- (0 0 1)-oriented orthorhombic LuAlO3 surface [Pnma, no. 62], 7.6 Å thick layer: r2SCAN valence band maximum below the vacuum level 6.37 eV
- rhombohedral CaMgSbI [R-3m, no. 166], two-dimensional (2D) nanosheet, 2-layer stack: rVV10 valence band maximum below the vacuum level 5.25 eV
- monoclinic AuPS2 [Pm, no. 6], two-dimensional (2D) nanosheet, 3-layer stack: r2SCAN (remark: doubtful) valence band maximum below the vacuum level 4.72 eV
- (0 1 0)-oriented orthorhombic NaC surface [Immm, no. 71], 8.1 Å thick layer: r2SCAN+D3(BJ) valence band maximum below the vacuum level 5.37 eV